Computed values

Au$_4$GeO$_4$ in P4$_2$/n, no. 86 by r²SCAN (remark: doubtful: two programs disagree under PBEsol) → speed of sound (shear waves, polycrystal) 1.021 km s⁻¹, Debye temperature from elastic wave velocities 137.9 K
Mo$_2$Ga$_2$C in P6$_3$/mmc, no. 194, point defect Zn$_{\mathrm{Mo}}$, 1 out of 16 by r²SCAN (remark: doubtful) → substitution energy E$_{sub}$ 1.5 eV
Ba$_2$LaNbO$_6$ in C2/m, no. 12, point defect Mn$_{\mathrm{Nb}}$, 1 out of 4 by r2SCAN+rVV10 → substitution energy E$_{sub}$ 5.7 eV
Au$_5$Zn$_2$ in C2/c, no. 15, (001) slab, 11.0 Å thick film by r²SCAN → specific surface energy 0.9 J/m²
YRhPdZn in F-43m, no. 216 by r²SCAN → lattice parameter a 6.475 Å, crystallographic density D$_x$ 8.898 g/cm^3, average nearest-neighbor distance 2.804 Å, shortest interatomic distance 2.804 Å
MAX-phase Zr$_2$InN, point defect B$_{\mathrm{N}}$, 1 out of 8 by GGA-PBEsol → DOS within ~0.4 eV of E$_F$ 0.387 states/eV per atom
RuRh2Co in P4/mmm, (110) surface, 5.6 Å film by r²SCAN (remark: doubtful) → specific surface energy 2.7 J/m²
AgAlSTe in Cc, no. 9 by GGA-PBEsol (remark: doubtful) → static dielectric constant ε$_0$ 10
Ga3N2P in R3 by r²SCAN → lattice parameter a 5.902 Å, c-axis lattice parameter 16.77 Å
Ga$_2$AlP$_3$ in Cm, no. 8, neutral point defect V$_{\mathrm{P}}$ (site 3 of 6), 36-atom host supercell by HSE12s (remark: doubtful: a missing or small moment may come from starting with too little spin, or none) → calculated maximum gap around the Fermi energy 1.513 eV, calculated HOMO-LUMO gap 0.000 eV, total spin magnetic moment of the cell 0.000 μ_B, maximum local spin moment 0.000 μ_B
TiRh, (001) film, thickness ~8 Å, Ni replacing the outermost Rh atoms by r²SCAN → DOS within ~0.2 eV of E$_F$ 0.820 states/eV per atom
stannite Cu2CdSnSe4 in I-42m by PBEsol0 → calculated HOMO-LUMO gap 1.073 eV